Simulation summary

Formula	Case	Theory	Remark	Integrated absorption intensity A gained per cell, as for one IR line of equal height [km/mol]
Si(100)-(2×1):H with one H bonded to each Si of every dimer	gain peak (mostly the rock of CH3 bonded to N; the lower in wavenumber of 2 such) in the infrared difference spectrum (after less before, reacting groups only, field normal to the surface, 20 cm-1 line width) of the step Si-H* + Hf(NEtMe)4 → Si-NEtMe* + HfH(NEtMe)3, in-plane cell area of 1.2 nm²	r²SCAN+rVV10	not checked against measurements; this method's intensities are noisy on Si and Ge, and weak ones by twofold or more; the product may have lower forms	1.1